DFT results

With r2SCAN+rVV10, we obtain for Pt2IrTe4 (No. 166) a K0 of 68 GPa. With r2SCAN meta-GGA, we obtain for Y3InTe6 (No. 141) a K0 of 33 GPa. Calculations on Mg2SnGeN4 (No. 82) with r2SCAN meta-GGA yield a K0 of 147 GPa. With DFT (PBEsol), we obtain for Mg6B2N (No. 187) a K0 of 66 GPa. Calculations on Au2Cd3 (No. 164) with r2SCAN+rVV10 yield a K0 of 93 GPa. Calculations on CaY3O2N2 (No. 123) with r2SCAN meta-GGA yield a K0 of 157 GPa. With r2SCAN+rVV10, we obtain for AlGe8Sb (No. 160) a K0 of 67 GPa. With r2SCAN meta-GGA, we obtain for Zr7TaN8 (No. 225) a K0 of 274 GPa. Calculations on ScAl13N14 (No. 143) with r2SCAN meta-GGA yield a K0 of 204 GPa. With DFT (PBEsol), we obtain for Mg3SiN (No. 221) a K0 of 86 GPa. With r2SCAN+rVV10, we obtain for CsKAs (R-3m) a K0 of 19 GPa. With r2SCAN meta-GGA, we obtain for BaNiTe2 (No. 63) a K0 of 31 GPa. Calculations on RaHfTe3 (No. 62) with r2SCAN+rVV10 yield a K0 of 50 GPa. With r2SCAN meta-GGA, we obtain for SnMoO4 (No. 52) a K0 of 66 GPa. With r2SCAN+rVV10, we obtain for RhPS (No. 198) a K0 of 179 GPa. Calculations on BeHfSe2 (No. 186) with r2SCAN+rVV10 yield a K0 of 103 GPa.